| Compound | Symmetry | Case | Method | Energy relative to the unstrained cell [meV/atom] | Uniaxial stress, positive in tension [GPa] |
|---|---|---|---|---|---|
| CdZnO2 | P-4m2 | +0.75% uniaxial strain along [100] | CHGNet 0.3.0 (machine-learned potential) | 0.188 | 0.557 |